Calculated properties

1. Mg<sub>6</sub>Zn<sub>2</sub>BN [P4/mmm, tetragonal]: GGA-PBE density of states within about 0.4 eV of the Fermi energy 0.392 states/eV per atom
2. GeZrO<sub>4</sub> [P4/nbm, tetragonal]: GGA-PBE enthalpy of formation -2.49 eV/atom